DFT results

[DFT (r2SCAN)] copper cadmium lead telluride (Cu2CdPbTe4) [I-42m]: crystallographic density Dx = 6.379 g cm⁻³, average distance from each atom to its closest neighbor = 2.659 angstrom, a-axis lattice constant = 6.300 angstrom, cell parameter along the c axis = 12.55 angstrom, mean distance d_avg of the 4 nearest atoms from the Pb site = 2.924 angstrom
[DFT (LDA)] Zn6Te5S [Cm] (remark: doubtful: it includes the strain energy of another functional's geometry): ΔE_mix vs. R-3m ZnTe and R-3m ZnS = 12.86 meV per atom
[DFT (r2SCAN)] thallium lead gallium chloride (TlPbGaCl6) [P3]: E_form = -1.30 eV/atom
[hybrid DFT (HSE06)] barium strontium gold germanide (BaSrAuGe) [R3m]: electronic density of states near the Fermi level (within about 0.2 eV) = 0.599 states/eV per atom, average vF = 3.649 10⁵ m/s
[PET-MAD-S 1.6 (machine-learned potential)] BaPdAu2 [R-3m] (remark: without LO-TO splitting): highest phonon wavenumber at q = 0 (without LO–TO splitting) = 164 cm-1
[GFN1-xTB (tight binding)] wurtzite InAs, +0.8% uniaxial strain along [0001]: min. optical phonon freq. at Γ (imag. as negative) = 16.39 cm-1
[DFT-PBEsol] ZnAlPS [R3m]: volume per atom = 19.8 Å3/atom
[DFT (r2SCAN)] intermetallic LaHf2Ni [P4/mmm] (remark: without LO-TO splitting): highest phonon wavenumber at q = 0 (without LO–TO splitting) = 142 cm-1